Computed values

## AuZn2Sn (space group P4/mmm, #123), on the lattice of AuZn2Ag
HSE06 results
remark: doubtful
mean carrier speed at the Fermi energy: 12.89 10⁵ m/s

## KHCl2 (space group P2_1/m, #11)
rev-vdW-DF2 results
mass per unit volume: 1.825 g/cm^3
mean distance to the closest neighbouring atom: 1.930 Å
lattice constant a: 4.620 Å
lattice constant b: 4.329 Å
cell parameter along the c axis: 10.19 Å
cell angle beta (conventional cell): 97.69 °

## FeNi9Cu2 (space group P4/mmm, #123)
r²SCAN results
net magnetization: 0.72 Bohr magnetons per atom

## Cs5AuO2Te (space group P4/mmm), -1.5% uniaxial strain along [001]
ωB97X results
calculated smallest valence-to-conduction band gap at the same k-point: 6.260 eV
median optical transition energy: 12.01 eV

## TiPt2S3Se3 (space group P3m1, #156), +0.8% biaxial strain in the (0001) plane
r2SCAN+D3(BJ) results
strain energy: 1.393 meV atom⁻¹
mean biaxial stress (tension positive): 1.371 GPa

## W2V2STe7 (space group P3m1, #156)
rev-vdW-DF2 results
cell volume per atom: 24.2 Å3/atom

## HfFe2Ge (space group Fm-3m, #225)
vdW-DF results
remark: doubtful: differences from other cells or methods may come from unequal k-meshes, smearings or other settings
bulk elastic modulus: 218 GPa

## Mn3Ga (space group Pm-3m, #221)
PBEsol+DMFT results
max. long-lived d moment (PM state): 3.178 μ_B
largest instantaneous d-shell magnetic moment: 3.430 μ_B